Simulation summary

Formula	Space group	Case	Theory	Remark	Result
magnesia (MgO)	-	Mg vacancy, charge -1, spin 1/2, about C4v symmetry, nucleus: Mg with 6 O at 2.02 to 2.15 Å, 2.15 Å from the atom with the most spin, mean of 4 alike	DD-PBE0 on HSE06 geometries	HSE06, which gave the structure, may spread the hole too far	quadrupole coupling eQVzz/h of ²⁵Mg 4.33 MHz; net spin on the atom (in its Voronoi cell) -0.005 electrons
corundum (aluminium oxide)	-	Al vacancy neighboring a Mg atom occupying an Al lattice site, charge -1, spin 1/2, about C1 symmetry, nucleus: Mg with 5 O at 1.90 to 2.07 Å, part of the defect, 3.74 Å from the atom with the most spin	PBEsol on HSE06 geometries	the ground state is unsure	quadrupole coupling eQVzz/h of ²⁵Mg 9.64 MHz; net spin on the atom (in its Voronoi cell) 0.000 electrons
β-silicon nitride	-	O atom occupying a N lattice site neighboring a Mg atom occupying a Si lattice site, charge 0, spin 1/2, on the N site with 3 Si at a mean 1.74 Å, about C1 symmetry, nucleus: Mg with 3 N at 1.91 to 2.00 Å and 1 O at 1.96 Å, part of the defect, 2.0 Å from the atom with the most spin	r2SCAN on HSE06 geometries	the sign means little, as η is near 1	quadrupole coupling eQVzz/h of ²⁵Mg -9.33 MHz
α-quartz SiO2	P3221	Mg on Si's site next to N on O's site, charge 0, spin 1/2, about C1 symmetry, nucleus: Mg with 3 O at 1.84 to 2.30 Å and 1 N at 2.10 Å, part of the defect, 2.1 Å from the atom with the most spin	HSE06 hybrid DFT	-	quadrupole coupling eQVzz/h of ²⁵Mg -21.4 MHz; field-gradient asymmetry η 0.20; net spin on the atom (in its Voronoi cell) 0.000 electrons; net s spin on the atom (in its PAW sphere) -0.001 electrons; net p spin on the atom (in its PAW sphere) -0.001 electrons